Simulation summary

Task: estimate the DD-RSH-CAM with spin-orbit coupling result for Y2ZrO5 (space group Pnma).
Answer: calculated bandgap energy 5.68 eV